Task: estimate the r2SCAN meta-GGA result for CuBe₃₅Se₃₆ (Cm).
Answer: energy of formation -0.8 eV/atom

Q: What does vdW-DF-cx give for the TiTaSe (001) surface (P4/nmm)?
A: The work function is 4.4 eV.

Q: What does r2SCAN meta-GGA give for a Cl interstitial defect in Ta₂Ge (Pnma)?
A: The binding energy of one added Cl atom is -3.56 eV, the volume that one added Cl atom takes up is 19.7 Å³ and the change of the cell's net moment with one Cl atom added is 0.00 μB.

Q: What does r2SCAN meta-GGA give for Zr₂TaC₂ (C2/m)?
A: The calculated band gap is 0.0 eV.

Task: estimate the r2SCAN meta-GGA result for Ce₂MgNi₂ (P4/mbm) (remark: the magnetic order is undecided).
Answer: largest atomic moment 0.50 μB, magnetisation 0.13 T, size of the spin polarisation at Fermi level 34 % and lead of parallel spins over the best other order 4 meV per magnetic atom

Task: estimate the r2SCAN meta-GGA result for YP₃O₉ (Cc).
Answer: bulk modulus 35 GPa

Q: What does r2SCAN meta-GGA give for La₃GaO₆ (Cmc2₁)?
A: The depth of the self-trapped hole's level is 1.91 eV and the hole self-trapping energy is 0.662 eV.

Task: estimate the r2SCAN meta-GGA result for Sr₃PaO₆ (R3̄).
Answer: energy of formation -3.2 eV/atom

Task: estimate the HSE06 hybrid DFT result for Ni2SiP (Pbca).
Answer: calculated band gap 0.0 eV

Task: estimate the RPBE result for Hf₃Pd₄P₃ (Pnma).
Answer: adsorption energy of H by RPBE -0.57 eV

Task: estimate the r2SCAN meta-GGA result for rhombohedral C60 polymer (C) (R-3m).
Answer: electronic permittivity by r2SCAN 5.86
As measured, C (diamond, Fd-3m) has an electronic permittivity of 5.5 (table mostly at 300 K).

Q: What does r2SCAN meta-GGA give for CaCdSi2As4 (I-4)?
A: The density is 4.27 g/cm³, the energy above competing phases is 98 meV/atom and the cohesive energy is 3.38 eV/atom.

Q: What does r²SCAN+rVV10 give for ordered Sc₁.₅Ga₀.₅N (P6₃/mmc)?
A: The shear modulus is 103 GPa and the Young's modulus is 249 GPa.

Task: estimate the r2SCAN meta-GGA result for hexagonal BaAl2O4 (P63).
Answer: energy of formation -3.3 eV/atom
In the lab, BaAl2O4 (hexagonal, P63) shows a formation enthalpy of -2324.2 kJ/mol (298 K).

Task: estimate the r2SCAN meta-GGA result for PdPt₇ (Fm3̄m).
Answer: shear modulus 60 GPa and Young's modulus 166 GPa

Q: What does r²SCAN+U ΔSCF, scaled to measurement give for Na₃GdI₃Br₃ (R3)?
A: The estimated energy of Ce³⁺'s lowest 4f-5d absorption is 3.35 eV.

Task: estimate the r2SCAN meta-GGA result for ZnZr₆N₄ (Cmcm).
Answer: volume 14 Å³/atom

Task: estimate the HSE06 hybrid DFT result for NiAl2O4 (Imma).
Answer: calculated least direct gap 5.08 eV, density 4.53 g/cm³ and energy above competing phases 19 meV/atom
In the lab, NiAl2O4 (spinel, Fd-3m) shows a density of 4.45 g/cm³.

Q: What does r²SCANh give for Sc₁₇AlMo₃O₃₆ (P1)?
A: The net moment is 0.0 μB/atom.

Task: estimate the r2SCAN meta-GGA result for Al₄₂C₁₈N₁₈S (P31m) (without spin polarization).
Answer: energy of formation -0.7 eV/atom

Q: What does r2SCAN meta-GGA give for a neutral O monovacancy in maximum microcline (KAlSi₃O₈) (O-rich)?
A: The defect formation energy is 5.7 eV.

Q: What does r²SCAN+U give for La₃Cu₂₈ScO₄₈ (R3)?
A: The net moment is 0.0 μB/atom.

Task: estimate the r2SCAN meta-GGA result for L12 Pt3Ga (Pm-3m).
Answer: bulk modulus 240 GPa

Q: What does the study of doping limits (r²SCAN, against HSE06's band edges) give for GaSb?
A: The n-type doping limit below the conduction-band bottom is -0.27 eV and the p-type doping limit above the valence-band top is -0.84 eV.

Task: estimate the r²SCAN+rVV10 result for the (001) surface of PtTe5 (P2/m).
Answer: work function 4.5 eV

Task: estimate the r²SCAN+rVV10 result for the Sc₄C₅ (201) surface (Pbam).
Answer: surface energy 1.4 J/m2

Q: What does HSE06 (on a learned potential's structures, which DFT didn't relax again where its forces were small, with any size correction from that potential's own relaxations, and in HSE06's lattice) give for Ti₃GeO₈ (C222) (remark: here with no correction for the supercell's size)?
A: The migration barrier for O by vacancies in all three directions, by HSE06 is 1.60 eV.

Task: estimate the r2SCAN meta-GGA result for the (101) surface of Pt3CuZn4 (I4/mmm).
Answer: surface energy 1.6 J/m2

Q: What does r2SCAN meta-GGA give for the FeNiCuGe₂ (001) surface (Pmma)?
A: The surface energy is 1.5 J/m2.

Task: estimate the r2SCAN meta-GGA result for the Ni₅Zn₂Si (001) surface (I4/mmm) (without spin polarization).
Answer: surface energy 2.0 J/m2

Q: What does r²SCAN, with faces that a learned potential relaxed and DFT didn't give for InNbTeO₅(TeO₃) (Pca2₁)?
A: The formation energy of a 5 nm particle, from slabs that a learned potential relaxed and DFT didn't is -1.676 eV per atom.

Task: estimate the r2SCAN meta-GGA result for β-V₂N (P3̄1m).
Answer: net moment 0.0 μB/atom